[r2SCAN meta-GGA] cadmium ferrite in I4₁/amd, neutral oxygen vacancy, 28-atom supercell: net spin magnetisation per cell = 0.000 μB, maximum site-projected spin moment = 4.031 μB